Computed values

| Formula | Space group | Case | Functional | Remark | Result |
|---|---|---|---|---|---|
| Ba3CrN3 | P6_3/m | r2SCAN structure | HSE06 + Boltzmann transport with a constant mean free path | the same calculation in r2SCAN missed its lab check; the structure isn't fully relaxed; a component's sign depends on the scattering that is assumed; so anisotropic that a polycrystal's value can lie far from the mean; numerically unsure, as it hardly conducts in one direction | ordinary Hall effect (OHE) coefficient in a weak a-axis magnetic field at 295 K (negative for electrons) -3.43 ×10⁻¹⁰ m³/C; weak-field ordinary Hall constant at 295 K for a c-axis field (positive if hole-like) 567 ×10⁻¹⁰ m³/C; orientation-averaged normal Hall coefficient at 295 K (low field, negative for n-type conduction) 187 ×10⁻¹⁰ m³/C |
| a-In–Ga–Zn–O with cation ratio In:Ga:Zn = 4:2:3 | - | O atom (bonded to 3 In and 1 Zn; 3.51 Å from the defect) at an O vacancy (charge +2; the missing O was bonded to 3 In and 1 Ga; nearest metals In at 2.0 Å, In at 2.4 Å, In at 2.7 Å, Ga at 2.9 Å and In at 3.2 Å) | r²SCAN | such values missed their lab check; a learned potential made the glass | ¹⁷O C_Q -1.47 MHz; η_Q 0.37 |
| orthorhombic Hf0.5Zr0.5O2(100) on amorphous SiO2 | - | O atom (bonded to 2 Hf at 2.02 to 2.37 Å and 1 Zr at 2.05 Å; 4.2 Å from the defect's centre; 2.9 Å into the orthorhombic Hf0.5Zr0.5O2 from the interface) at interstitial H (charge -1; 4.1 Å into the orthorhombic Hf0.5Zr0.5O2 from the interface) in a stack | PBEsol ΔSCF on HSE06 geometries | atoms' shifts narrowly missed their lab check; one small model of the interface; the alloy is an ordered stand-in | core-level O 1s binding-energy shift (relative to the mean line inside the orthorhombic Hf0.5Zr0.5O2 without the defect) -0.63 eV; initial-state part of the O 1s shift (relative to the mean line inside the orthorhombic Hf0.5Zr0.5O2 without the defect) -0.61 eV; O 1s final-state shift relative to the mean line of the defect-free orthorhombic Hf0.5Zr0.5O2 interior -0.02 eV |
| Rh | Fm-3m | substitutional fluorine dopant (FRh) | PBEsol | not checked against measurements | formation energy relative to the most stable F site 0.00 eV |